Relaxed structures from a DFT study of P on N's site at the threading edge (a-type) dislocation in AlN (P63mc)

They can include metastable forms and reference structures, such as a clean host or a free molecule. Learned potentials proposed many of the starting structures, and made any amorphous part.

The defect in the dipole's cell (Al340N339P, charge +1, net moment 1 μB), relaxed in r2SCAN:
680
Lattice="26.4386 0 -0.0002 1.6211 26.9622 -0.0001 0 0 9.9566" pbc="T T T"
Al 23.53 18.883 0.027
Al 26.341 19.297 -0.001
Al 20.936 18.999 0.097
Al 24.235 21.937 0.078
N 8.991 9.063 1.816
N 22.213 16.203 1.846
N 19.876 22.059 1.818
N 22.175 0.149 1.9
N 18.9 0.188 1.899
N 25.48 0.258 1.899
N 2.365 0.426 1.896
N 15.574 0.376 1.895
N 5.683 0.598 1.896
N 12.257 0.576 1.896
N 8.97 0.671 1.897
N 20.557 2.819 1.893
N 23.793 2.828 1.894
N 0.63 2.933 1.895
N 17.31 2.904 1.895
N 3.946 3.103 1.895
N 14.006 3.086 1.895
N 7.305 3.309 1.898
N 10.653 3.306 1.898
N 19.001 5.52 1.891
N 22.18 5.477 1.889
N 25.368 5.516 1.891
N 2.157 5.642 1.895
N 15.795 5.644 1.895
N 5.452 5.86 1.902
N 12.511 5.867 1.902
N 8.987 6.25 1.929
N 20.659 8.187 1.882
N 23.723 8.177 1.882
N 17.618 8.292 1.881
N 26.779 8.267 1.881
N 3.341 8.456 1.877
N 14.634 8.48 1.877
N 6.218 8.745 1.853
N 11.764 8.76 1.852
N 22.198 10.877 1.875
N 25.185 10.926 1.875
N 19.219 10.962 1.876
N 1.694 11.11 1.876
N 16.286 11.16 1.877
N 4.597 11.365 1.869
N 13.382 11.389 1.868
N 7.492 11.618 1.853
N 10.487 11.625 1.853
N 20.728 13.611 1.87
N 23.682 13.576 1.868
N 17.828 13.846 1.878
N 26.603 13.761 1.874
N 3.068 14.016 1.876
N 14.912 14.055 1.874
N 5.994 14.232 1.868
N 11.984 14.248 1.867
N 8.989 14.31 1.865
N 25.098 16.383 1.866
N 19.364 16.528 1.878
N 1.54 16.673 1.881
N 16.44 16.729 1.877
N 4.481 16.875 1.876
N 13.493 16.9 1.874
N 7.477 16.981 1.873
N 10.495 16.989 1.873
N 23.591 18.95 1.863
N 26.371 19.315 1.88
N 18.05 19.382 1.87
N 2.885 19.51 1.881
N 15.074 19.549 1.879
N 5.913 19.63 1.88
N 8.978 19.679 1.879
N 12.041 19.652 1.879
N 16.855 22.136 1.884
N 27.415 22.051 1.894
N 4.191 22.215 1.891
N 7.376 22.313 1.888
N 10.543 22.335 1.886
N 13.7 22.275 1.885
N 22.145 24.404 1.908
N 25.522 24.533 1.906
N 18.75 24.634 1.893
N 2.419 24.724 1.898
N 15.442 24.836 1.893
N 5.707 24.884 1.894
N 8.957 24.973 1.892
N 12.19 24.958 1.892
N 20.981 19.214 1.956
N 24.14 21.802 1.971
Al 18.921 2.011 2.472
Al 22.176 1.968 2.473
Al 25.453 2.059 2.475
Al 2.322 2.219 2.475
Al 15.621 2.183 2.472
Al 5.655 2.401 2.474
Al 12.294 2.384 2.473
Al 8.976 2.486 2.473
Al 20.58 4.623 2.475
Al 23.781 4.629 2.475
Al 0.57 4.727 2.477
Al 17.372 4.708 2.474
Al 3.844 4.89 2.478
Al 14.111 4.881 2.476
Al 7.202 5.099 2.498
Al 10.756 5.101 2.495
Al 19.104 7.318 2.478
Al 22.188 7.273 2.478
Al 25.28 7.311 2.479
Al 1.912 7.431 2.481
Al 16.053 7.44 2.48
Al 4.912 7.623 2.482
Al 13.068 7.634 2.481
Al 7.738 7.931 2.487
Al 10.249 7.939 2.488
Al 20.685 9.976 2.479
Al 23.706 9.964 2.478
Al 17.692 10.087 2.478
Al 26.714 10.057 2.479
Al 3.231 10.25 2.476
Al 14.752 10.281 2.475
Al 6.13 10.519 2.471
Al 11.854 10.534 2.47
Al 8.992 10.76 2.468
Al 22.198 12.649 2.479
Al 19.217 12.743 2.479
Al 25.191 12.701 2.478
Al 1.691 12.899 2.477
Al 16.301 12.959 2.475
Al 4.597 13.15 2.474
Al 13.388 13.176 2.472
Al 7.51 13.367 2.474
Al 10.472 13.374 2.473
Al 23.701 15.327 2.481
Al 20.709 15.369 2.482
Al 26.621 15.537 2.479
Al 17.831 15.642 2.476
Al 3.075 15.806 2.478
Al 14.912 15.845 2.474
Al 6.008 16.004 2.476
Al 11.97 16.02 2.474
Al 8.988 16.078 2.475
Al 22.209 17.908 2.482
Al 25.088 18.136 2.485
Al 19.434 18.326 2.493
Al 1.479 18.464 2.482
Al 16.506 18.516 2.474
Al 4.436 18.657 2.478
Al 13.526 18.683 2.474
Al 7.458 18.76 2.475
Al 10.501 18.768 2.473
Al 22.798 20.494 2.505
Al 18.34 21.133 2.462
Al 25.92 21.053 2.494
Al 2.647 21.282 2.474
Al 15.226 21.331 2.466
Al 5.814 21.411 2.473
Al 12.1 21.436 2.47
Al 8.964 21.463 2.472
Al 23.891 23.632 2.493
Al 20.395 23.755 2.476
Al 27.253 23.834 2.477
Al 17.028 23.922 2.465
Al 4.106 24 2.474
Al 7.352 24.102 2.472
Al 10.566 24.125 2.471
Al 13.779 24.065 2.469
Al 22.157 26.267 2.47
Al 25.476 26.345 2.477
Al 2.365 26.516 2.475
Al 18.815 26.453 2.467
Al 15.491 26.636 2.47
Al 5.679 26.679 2.473
Al 8.959 26.773 2.472
Al 12.213 26.76 2.471
N 7.707 7.841 4.339
N 10.28 7.844 4.34
N 8.993 10.73 4.325
N 7.519 13.348 4.349
N 10.465 13.355 4.349
N 22.228 17.849 4.32
N 18.919 2.028 4.384
N 22.174 1.983 4.385
N 25.452 2.081 4.384
N 2.321 2.246 4.384
N 15.62 2.208 4.382
N 5.659 2.427 4.388
N 12.292 2.407 4.388
N 8.977 2.507 4.388
N 20.582 4.633 4.379
N 23.78 4.641 4.379
N 0.566 4.744 4.38
N 17.376 4.721 4.38
N 3.838 4.911 4.384
N 14.116 4.9 4.383
N 7.219 5.132 4.391
N 10.745 5.129 4.39
N 19.11 7.315 4.37
N 22.188 7.274 4.371
N 25.275 7.312 4.37
N 1.898 7.425 4.367
N 16.068 7.429 4.368
N 4.88 7.599 4.36
N 13.101 7.607 4.36
N 20.682 9.968 4.366
N 23.707 9.958 4.366
N 26.719 10.045 4.365
N 17.687 10.071 4.366
N 3.237 10.232 4.364
N 14.749 10.259 4.364
N 6.135 10.491 4.351
N 11.851 10.505 4.351
N 22.196 12.639 4.363
N 19.203 12.725 4.363
N 25.203 12.686 4.362
N 1.706 12.881 4.365
N 16.288 12.937 4.365
N 4.612 13.13 4.361
N 13.376 13.155 4.36
N 20.696 15.346 4.359
N 23.712 15.305 4.356
N 26.631 15.524 4.364
N 17.82 15.618 4.366
N 3.085 15.788 4.367
N 14.906 15.83 4.365
N 6.015 15.991 4.361
N 11.965 16.006 4.36
N 8.989 16.067 4.358
N 25.072 18.127 4.35
N 19.424 18.281 4.365
N 1.466 18.449 4.372
N 16.521 18.512 4.369
N 4.431 18.65 4.371
N 13.532 18.676 4.368
N 7.457 18.757 4.368
N 10.502 18.764 4.367
N 22.696 20.575 4.425
N 25.869 21.06 4.402
N 18.411 21.15 4.368
N 2.625 21.289 4.389
N 15.252 21.335 4.376
N 5.806 21.419 4.38
N 12.11 21.441 4.376
N 8.965 21.47 4.376
N 23.87 23.642 4.401
N 20.384 23.736 4.378
N 17.047 23.939 4.383
N 27.238 23.851 4.392
N 4.1 24.02 4.386
N 7.352 24.119 4.382
N 10.57 24.139 4.38
N 13.787 24.078 4.381
N 22.149 26.274 4.392
N 25.471 26.365 4.391
N 2.362 26.542 4.387
N 18.814 26.479 4.378
N 5.68 26.704 4.386
N 15.494 26.659 4.384
N 8.961 26.794 4.384
N 12.214 26.779 4.384
Al 5.44 5.869 4.938
Al 12.522 5.876 4.936
Al 8.985 6.308 4.857
Al 8.992 9.003 4.938
Al 24.124 21.822 4.939
Al 18.898 0.23 4.962
Al 22.178 0.182 4.963
Al 25.486 0.29 4.964
Al 15.562 0.42 4.962
Al 2.369 0.458 4.963
Al 5.685 0.624 4.961
Al 12.251 0.603 4.959
Al 8.969 0.693 4.959
Al 20.559 2.844 4.961
Al 17.308 2.933 4.959
Al 23.797 2.853 4.961
Al 0.632 2.961 4.961
Al 3.946 3.131 4.958
Al 14.002 3.117 4.957
Al 7.305 3.337 4.952
Al 10.651 3.333 4.951
Al 19.005 5.532 4.959
Al 22.181 5.489 4.961
Al 25.366 5.53 4.959
Al 2.148 5.655 4.955
Al 15.803 5.656 4.954
Al 20.66 8.184 4.964
Al 23.724 8.175 4.964
Al 17.62 8.283 4.963
Al 26.778 8.261 4.964
Al 3.337 8.441 4.963
Al 14.64 8.463 4.962
Al 6.223 8.71 4.953
Al 11.76 8.723 4.952
Al 19.21 10.944 4.967
Al 22.197 10.863 4.968
Al 25.194 10.911 4.968
Al 1.707 11.09 4.965
Al 16.273 11.136 4.963
Al 4.612 11.34 4.961
Al 13.369 11.364 4.96
Al 7.505 11.588 4.958
Al 10.476 11.595 4.957
Al 20.717 13.584 4.972
Al 23.692 13.55 4.972
Al 26.621 13.739 4.968
Al 17.809 13.815 4.965
Al 3.088 13.991 4.965
Al 14.894 14.031 4.963
Al 6.011 14.21 4.963
Al 11.969 14.225 4.962
Al 8.99 14.293 4.96
Al 22.216 16.158 4.982
Al 25.107 16.358 4.975
Al 19.346 16.471 4.975
Al 1.556 16.648 4.97
Al 16.428 16.706 4.968
Al 4.493 16.856 4.968
Al 13.482 16.882 4.966
Al 7.481 16.969 4.965
Al 10.491 16.977 4.964
Al 23.557 18.919 4.959
Al 20.997 19.01 4.958
Al 26.355 19.289 4.986
Al 18.066 19.359 4.989
Al 2.877 19.496 4.975
Al 15.077 19.536 4.97
Al 5.911 19.625 4.969
Al 12.041 19.645 4.966
Al 8.977 19.676 4.966
Al 27.407 22.064 4.981
Al 4.188 22.228 4.97
Al 16.851 22.151 4.975
Al 7.376 22.324 4.966
Al 10.543 22.343 4.964
Al 13.702 22.282 4.966
Al 22.157 24.455 4.979
Al 25.527 24.566 4.973
Al 18.718 24.712 4.973
Al 2.421 24.753 4.968
Al 5.71 24.908 4.965
Al 15.433 24.863 4.964
Al 8.958 24.992 4.963
Al 12.187 24.976 4.962
Al 19.863 22.101 5.069
N 6.218 8.745 6.831
N 11.764 8.76 6.83
N 8.991 9.063 6.794
N 4.597 11.365 6.848
N 13.383 11.39 6.846
N 7.492 11.618 6.832
N 10.487 11.626 6.831
N 20.729 13.614 6.848
N 23.682 13.578 6.847
N 5.994 14.233 6.847
N 11.984 14.248 6.846
N 8.989 14.311 6.843
N 22.216 16.213 6.839
N 23.573 18.989 6.815
N 20.991 19.174 6.782
N 24.076 21.802 6.832
N 20.027 21.98 6.842
N 18.899 0.196 6.879
N 22.172 0.151 6.879
N 25.478 0.256 6.876
N 2.364 0.425 6.874
N 15.571 0.386 6.873
N 5.683 0.598 6.874
N 12.256 0.577 6.874
N 8.97 0.671 6.875
N 20.557 2.822 6.872
N 23.793 2.828 6.873
N 0.63 2.933 6.872
N 17.31 2.907 6.873
N 3.946 3.102 6.873
N 14.005 3.09 6.873
N 7.305 3.309 6.876
N 10.653 3.306 6.876
N 19.001 5.521 6.869
N 22.18 5.478 6.868
N 25.368 5.517 6.869
N 2.157 5.642 6.873
N 15.794 5.645 6.873
N 5.452 5.86 6.88
N 12.51 5.868 6.88
N 8.987 6.25 6.907
N 20.659 8.188 6.86
N 23.723 8.178 6.86
N 17.618 8.293 6.86
N 26.778 8.267 6.86
N 3.341 8.456 6.856
N 14.634 8.48 6.855
N 22.198 10.878 6.854
N 25.185 10.927 6.853
N 19.219 10.963 6.854
N 1.693 11.111 6.854
N 16.286 11.161 6.855
N 17.828 13.847 6.856
N 26.602 13.765 6.853
N 3.067 14.017 6.854
N 14.912 14.057 6.852
N 25.094 16.396 6.851
N 19.363 16.528 6.862
N 1.54 16.676 6.859
N 16.441 16.733 6.855
N 4.481 16.875 6.855
N 13.494 16.901 6.852
N 7.477 16.981 6.852
N 10.496 16.989 6.851
N 26.361 19.319 6.867
N 18.061 19.393 6.861
N 2.879 19.509 6.861
N 5.911 19.63 6.859
N 15.08 19.55 6.857
N 8.978 19.679 6.857
N 12.043 19.651 6.857
N 27.391 22.046 6.884
N 16.875 22.136 6.867
N 4.184 22.213 6.871
N 7.375 22.313 6.866
N 10.544 22.334 6.865
N 13.707 22.273 6.866
N 22.142 24.414 6.897
N 25.514 24.527 6.885
N 2.415 24.722 6.876
N 18.74 24.664 6.873
N 15.442 24.838 6.871
N 5.706 24.883 6.872
N 8.957 24.973 6.871
N 12.19 24.958 6.87
Al 22.526 20.548 7.046
Al 6.13 10.52 7.449
Al 11.854 10.534 7.448
Al 8.992 10.761 7.446
Al 22.212 17.939 7.448
Al 19.464 18.342 7.441
Al 25.836 21.063 7.428
Al 18.425 21.163 7.431
Al 2.632 21.281 7.45
Al 15.244 21.333 7.447
Al 12.104 21.436 7.449
Al 8.964 21.463 7.45
Al 23.877 23.599 7.444
Al 20.371 23.705 7.438
Al 17.037 23.927 7.443
Al 10.566 24.125 7.45
Al 13.782 24.065 7.448
Al 25.471 26.342 7.449
Al 15.493 26.638 7.448
Al 8.959 26.773 7.45
Al 12.213 26.76 7.449
Al 18.921 2.014 7.451
Al 22.175 1.968 7.452
Al 25.452 2.058 7.452
Al 2.321 2.219 7.453
Al 15.619 2.187 7.451
Al 5.654 2.401 7.452
Al 12.294 2.385 7.451
Al 8.976 2.486 7.451
Al 20.581 4.624 7.453
Al 23.781 4.629 7.454
Al 0.57 4.727 7.455
Al 17.372 4.71 7.453
Al 3.843 4.89 7.457
Al 14.11 4.883 7.455
Al 7.202 5.099 7.476
Al 10.755 5.101 7.473
Al 19.104 7.319 7.457
Al 22.188 7.274 7.456
Al 25.28 7.312 7.457
Al 1.912 7.432 7.459
Al 16.053 7.441 7.458
Al 4.912 7.624 7.46
Al 13.067 7.635 7.459
Al 7.738 7.931 7.465
Al 10.249 7.939 7.466
Al 20.685 9.977 7.457
Al 23.706 9.965 7.457
Al 17.692 10.088 7.456
Al 26.714 10.058 7.457
Al 3.231 10.251 7.455
Al 14.752 10.281 7.453
Al 19.217 12.745 7.456
Al 22.198 12.651 7.456
Al 25.191 12.702 7.457
Al 1.69 12.901 7.455
Al 16.302 12.959 7.453
Al 4.597 13.151 7.452
Al 13.388 13.177 7.45
Al 7.51 13.367 7.452
Al 10.472 13.375 7.452
Al 23.701 15.331 7.458
Al 20.71 15.374 7.459
Al 26.617 15.546 7.456
Al 17.832 15.644 7.455
Al 3.073 15.807 7.455
Al 14.914 15.848 7.452
Al 6.007 16.005 7.454
Al 11.971 16.02 7.453
Al 8.988 16.078 7.453
Al 25.052 18.164 7.451
Al 1.467 18.467 7.461
Al 16.516 18.523 7.455
Al 4.432 18.658 7.456
Al 13.53 18.685 7.452
Al 7.457 18.76 7.453
Al 10.502 18.769 7.452
Al 5.81 21.411 7.451
Al 27.244 23.832 7.452
Al 4.103 23.999 7.451
Al 7.351 24.102 7.45
Al 22.152 26.264 7.452
Al 2.363 26.514 7.452
Al 18.811 26.456 7.452
Al 5.678 26.678 7.451
N 19.109 7.315 9.349
N 22.188 7.274 9.349
N 25.275 7.313 9.348
N 1.898 7.426 9.346
N 16.068 7.429 9.346
N 4.881 7.6 9.338
N 13.1 7.607 9.338
N 7.707 7.841 9.318
N 10.28 7.844 9.318
N 20.682 9.968 9.345
N 23.707 9.959 9.344
N 26.719 10.046 9.343
N 17.686 10.07 9.344
N 3.236 10.233 9.342
N 14.748 10.259 9.342
N 6.135 10.492 9.33
N 11.851 10.505 9.329
N 8.992 10.73 9.303
N 22.195 12.639 9.341
N 19.201 12.723 9.341
N 25.202 12.688 9.34
N 1.705 12.883 9.343
N 16.286 12.935 9.343
N 4.611 13.131 9.339
N 13.375 13.155 9.338
N 7.519 13.348 9.327
N 10.465 13.355 9.327
N 20.689 15.342 9.335
N 23.709 15.307 9.333
N 26.628 15.529 9.341
N 17.813 15.614 9.344
N 3.082 15.79 9.345
N 14.903 15.83 9.343
N 6.014 15.991 9.339
N 11.964 16.006 9.338
N 8.988 16.067 9.337
N 22.188 17.866 9.318
N 25.043 18.144 9.328
N 19.419 18.275 9.339
N 16.514 18.51 9.347
N 4.427 18.65 9.349
N 13.53 18.677 9.346
N 7.456 18.757 9.346
N 10.501 18.765 9.345
N 18.42 21.158 9.346
N 18.919 2.028 9.364
N 22.175 1.987 9.363
N 25.455 2.088 9.361
N 2.322 2.248 9.362
N 15.619 2.208 9.363
N 5.659 2.428 9.366
N 12.292 2.407 9.366
N 8.977 2.508 9.366
N 20.582 4.634 9.357
N 23.78 4.643 9.357
N 0.567 4.746 9.358
N 17.376 4.721 9.358
N 3.839 4.912 9.362
N 14.116 4.9 9.362
N 7.219 5.132 9.369
N 10.744 5.129 9.369
N 1.454 18.453 9.352
P 22.157 20.936 9.363
N 25.838 21.081 9.378
N 2.623 21.288 9.364
N 15.257 21.336 9.357
N 5.805 21.419 9.358
N 12.11 21.441 9.354
N 8.965 21.47 9.354
N 23.918 23.681 9.385
N 20.36 23.772 9.356
N 17.044 23.943 9.362
N 27.245 23.86 9.37
N 4.101 24.02 9.364
N 7.352 24.119 9.36
N 10.57 24.139 9.358
N 13.787 24.079 9.36
N 22.152 26.28 9.374
N 25.481 26.388 9.365
N 2.365 26.546 9.364
N 18.809 26.479 9.367
N 5.681 26.704 9.364
N 15.493 26.659 9.363
N 8.961 26.794 9.362
N 12.214 26.779 9.362
Al 8.985 6.308 9.836
Al 18.896 0.226 9.936
Al 22.18 0.186 9.939
Al 25.492 0.301 9.941
Al 15.564 0.416 9.937
Al 2.371 0.461 9.941
Al 5.686 0.624 9.939
Al 12.251 0.602 9.937
Al 8.969 0.693 9.937
Al 20.558 2.844 9.939
Al 17.307 2.932 9.937
Al 23.798 2.855 9.939
Al 0.634 2.965 9.939
Al 3.947 3.132 9.937
Al 14.002 3.116 9.935
Al 7.305 3.337 9.93
Al 10.651 3.333 9.929
Al 19.005 5.532 9.937
Al 22.181 5.49 9.939
Al 25.367 5.531 9.937
Al 2.149 5.657 9.933
Al 15.803 5.655 9.932
Al 5.44 5.87 9.916
Al 12.522 5.876 9.914
Al 20.659 8.184 9.942
Al 23.724 8.176 9.942
Al 17.62 8.283 9.942
Al 26.778 8.262 9.942
Al 3.337 8.442 9.941
Al 14.639 8.462 9.94
Al 6.223 8.711 9.931
Al 11.759 8.723 9.93
Al 8.992 9.003 9.916
Al 19.209 10.943 9.945
Al 22.197 10.863 9.946
Al 25.194 10.912 9.946
Al 1.706 11.091 9.943
Al 16.273 11.136 9.941
Al 4.612 11.341 9.939
Al 13.369 11.364 9.938
Al 7.505 11.588 9.936
Al 10.476 11.595 9.936
Al 20.715 13.582 9.95
Al 26.62 13.741 9.945
Al 17.806 13.813 9.943
Al 3.087 13.992 9.943
Al 14.893 14.03 9.941
Al 6.01 14.21 9.941
Al 11.968 14.225 9.94
Al 8.989 14.293 9.938
Al 22.208 16.154 9.947
Al 25.104 16.359 9.948
Al 19.337 16.468 9.943
Al 1.553 16.651 9.948
Al 16.425 16.706 9.944
Al 4.492 16.857 9.946
Al 13.481 16.882 9.943
Al 7.481 16.969 9.943
Al 10.491 16.977 9.942
Al 18.059 19.37 9.94
Al 15.076 19.538 9.945
Al 5.909 19.625 9.947
Al 12.04 19.646 9.944
Al 8.976 19.676 9.944
Al 20.033 22.005 9.896
Al 16.877 22.149 9.935
Al 27.415 22.072 9.946
Al 4.188 22.228 9.946
Al 7.376 22.324 9.943
Al 10.544 22.343 9.942
Al 13.706 22.282 9.941
Al 22.148 24.452 9.932
Al 25.548 24.603 9.944
Al 18.735 24.688 9.929
Al 2.426 24.758 9.946
Al 5.711 24.908 9.943
Al 15.436 24.861 9.939
Al 8.958 24.992 9.941
Al 12.187 24.976 9.94
Al 23.691 13.551 9.95
Al 2.872 19.496 9.952
